We ran DFT-r2SCAN on monoclinic Zn8Ag2AuCu3 in Pm (at 5 GPa) (remark: doubtful: the cells may differ in a second way, such as a distortion that only some of them made, so their differences needn't come from the stated change) and found that its volume is 14 Å³/atom.
When PuGa in I4/mmm is calculated with PET-OMat-S (machine-learned potential), the volume is 22 Å³/atom.
We ran SevenNet-0 (machine-learned potential) on orthorhombic BiAg2SrBaSb in Imm2 and found that its volume is 32 Å³/atom.
We ran PET-OMat-S (machine-learned potential) on hexagonal Cu3DyB2 in P6/mmm and found that its volume is 12 Å³/atom.
When rhombohedral Ni3IrNb3Si5 in R3m is calculated with DFT-PBEsol, the volume is 15 Å³/atom.
When Bi8Te3 in R-3m (-1% uniaxial strain along [0001]) is calculated with rev-vdW-DF2, the volume is 35 Å³/atom.
We ran DFT-PBEsol on orthorhombic Fr2As3 in Fmmm and found that its volume is 40 Å³/atom.
We ran WC on tetragonal WHg2MgN4 in I-42m and found that its volume is 15 Å³/atom.
When Mg4Au3Sn in R-3m is calculated with MS-PBEl, the volume is 19 Å³/atom.
We ran DFT-r2SCAN on orthorhombic Cu2AgPTe4 in Ama2 and found that its volume is 27 Å³/atom.
When tetragonal Zn4SnSe5 in I-4m2 is calculated with DFT-HSE06, the volume is 26 Å³/atom.
When cubic TlBiF6 in Fm-3m (-2.4% uniaxial strain along [001]) is calculated with DFT-HSE06, the volume is 21 Å³/atom.